Simulation summary

DFT (PBE) gives rhombohedral Zr₂Fe₂AsI (#160) an a-axis lattice constant of 4.221 Å, a c-axis lattice parameter of 20.85 Å, a ρ_calc of 7.680 g/cc, an average nearest-neighbor distance of 2.530 Å, a shortest I–neighbor distance in the first coordination shell of 2.598 Å and a maximum distance from I to its first-shell neighbors of 2.625 Å.

r2SCAN meta-GGA gives Nb₂CAs MAX phase (#194) an a-axis lattice constant of 3.345 Å, a c-axis lattice parameter of 11.87 Å, a ρ_calc of 7.875 g/cc and an average nearest-neighbor distance of 2.342 Å. As measured, it has a = 3.31, c = 11.9 Å (MAX phase) and a density of 8.05 g/cm³.

rev-vdW-DF2 predicts that hexagonal boron nitride (biaxial ε∥ = -1.2%, (0001) plane) has an a-axis lattice constant of 2.480 Å, a c-axis lattice parameter of 6.535 Å, a ρ_calc of 2.368 g/cc, an average nearest-neighbor distance of 1.432 Å, a shortest N–neighbor distance in the first coordination shell of 1.432 Å and a maximum distance from N to its first-shell neighbors of 1.432 Å. When unstrained BN (hexagonal (h-BN), P63/mmc) is measured, a = 2.5, c = 6.6 Å. When unstrained BN (hexagonal, P63/mmc) is measured, the density is 2.28 g/cm³.

PBE+D3(BJ) predicts that trigonal WSSe (#164) (biaxial ε∥ = -1.2%, (0001) plane) has an a-axis lattice constant of 3.177 Å, a c-axis lattice parameter of 12.53 Å, a ρ_calc of 8.943 g/cc, an average nearest-neighbor distance of 2.445 Å, a shortest S–neighbor distance in the first coordination shell of 2.405 Å and a maximum distance from S to its first-shell neighbors of 2.405 Å.